r2SCAN-L run on Nb2V3Al (space group R-3m) finished: density of states within about 0.2 eV of the Fermi level = 1.071 states/eV per atom